DFT results

DFT (PBEsol) gives the Lu_Sc defect in Heusler InNi₂Sc (1 in 8) a density of electronic states g(E) within roughly 0.4 eV on either side of the Fermi level of 0.670 states/eV per atom.
hybrid DFT (HSE06) gives P substituting for N (site 2 of 6) in Hf6ZrCN6 (Cm) (1 in 18) a density of electronic states g(E) within roughly 0.4 eV on either side of the Fermi level of 0.237 states/eV per atom.
DFT (r2SCAN) predicts that the neutral Va_In defect (next to 2 Ag, 6 In and 3 Ni) in In₆Ag₃Ni (P3m1) (30-atom cell) has a density of electronic states g(E) within roughly 0.4 eV on either side of the Fermi level of 0.298 states/eV per atom.
DFT (PBEsol) gives the Sn_Sb defect (site 2 of 2) in Sc₄AsSb₃ (Cmmm) (1 in 12) a density of electronic states g(E) within roughly 0.4 eV on either side of the Fermi level of 0.252 states/eV per atom.
DFT (r2SCAN) gives CoRh₂ScC (P4/mmm) a density of electronic states g(E) within roughly 0.4 eV on either side of the Fermi level of 0.384 states/eV per atom.
r²SCAN+SOC predicts that the neutral Va_Cu defect in CuPtSrAs₂ (P4/nmm) (30-atom cell) has a density of electronic states g(E) within roughly 0.4 eV on either side of the Fermi level of 0.311 states/eV per atom.
mBEEF predicts that Cu₃Co₃Ni₅ (Cm) has a density of electronic states g(E) within roughly 0.4 eV on either side of the Fermi level of 0.769 states/eV per atom, a DOS spin polarization near EF of -62.26 % and a largest local spin magnetic moment μ_spin of 1.970 μ_B.
DFT (PBEsol) predicts that the neutral Va_Si defect in Sn₂GeSi (P3̄m1) (32-atom cell) has a density of electronic states g(E) within roughly 0.4 eV on either side of the Fermi level of 0.297 states/eV per atom.